Within ωB97M-V/SMD//B3LYP-D4 with 12 explicit outer waters, aqueous [Fe(C4H5NO4)(H2O)3]⁺ (octahedral, sextet, ligand bound by 1 amine N and 2 carboxyl O; ligand, in any protonation state: iminodiacetate) is found to have a total IAO charge on the outer water molecules of 0.36 e. Within ωB97M-V/SMD//B3LYP-D4 with 12 explicit outer waters, aqueous [Ca(NH2OH)(OH)(H2O)6]⁺ (dodecahedral, singlet, ligand bound by 1 amine N, protonated at O on N; ligand, in any protonation state: hydroxylamine) is found to have a total IAO charge on the outer water molecules of 0.19 e. aqueous [Y(C2O4)2(H2O)4]⁻ (dodecahedral, singlet, ligand bound by 4 carboxyl O; ligand, in any protonation state: oxalate) was studied in ωB97M-V/SMD//B3LYP-D4 with 12 explicit outer waters, where its total IAO charge on the outer water molecules equals -0.13 e. aqueous-phase [VO(C₆H₅O₂)₂(H₂O)₂]+ (octahedral, singlet, ligand bound by 2 phenolic O and 1 phenolic OH, protonated at coordinated phenolic O and phenolic O; ligand, in any protonation state: catecholate) was studied in ωB97M-V/SMD//B3LYP-D4 with 12 explicit outer waters, where its total IAO charge on the outer water molecules equals 0.45 e.